PBEsol run on Zn2AlNO2 (Cmc21) finished: formation energy from the elements = -1.56 eV/atom
optB86b-vdW run on CaLaAuZn (F-43m) finished: formation energy from the elements = -0.59 eV/atom
MACE-MPA-0 (machine-learned potential) run on Sr4TiGeO8 (Cmmm) finished: formation energy from the elements = -2.90 eV/atom
mBEEF run on Ba2GeTe3 (P-3m1) finished: formation energy from the elements = -1.26 eV/atom
PBEsol run on CaPd4O8 (R-3m) finished: formation energy from the elements = -0.84 eV/atom
PBEsol+D3(BJ) run on SrCd2F6 (C2/m) (remark: doubtful: it includes the strain energy of another functional's geometry) finished: formation energy from the elements = -2.68 eV/atom
PBEsol run on InBiV2O8 (I-4) finished: formation energy from the elements = -2.05 eV/atom
rMS-RPBEl run on PtPd2Ga (P4/mmm) finished: formation energy from the elements = -0.48 eV/atom
PBEsol run on ScHfIn (P4/nmm) finished: formation energy from the elements = -0.23 eV/atom
PBEsol run on RuAl5Cu2 (P-6m2) finished: formation energy from the elements = 0.10 eV/atom
rVV10 run on TiFe2Ga (P4/mmm) finished: formation energy from the elements = -0.30 eV/atom
LDA run on Ba2ScBiO6 (R-3) (remark: doubtful: it includes the strain energy of another functional's geometry) finished: formation energy from the elements = -2.79 eV/atom
PBEsol run on Mg2SiGeO6 (C2/m) finished: formation energy from the elements = -2.41 eV/atom
r2SCAN run on Ca3PtCu (P21/m) finished: formation energy from the elements = -0.52 eV/atom
r2SCAN run on Ta2Nb2Ru5 (Immm) finished: formation energy from the elements = -0.24 eV/atom
PBEsol+D3(BJ) run on CdMg4S2Se3 (I-4m2) finished: formation energy from the elements = -1.17 eV/atom